Computed values

* additional Ar atom in a-WSi2, mean over cells: r2SCAN on a learned potential's geometries (remark: the chain of hops may not join up in DFT; a learned potential made the glass) average hopping distance along the lowest-barrier endless path 1.5 Å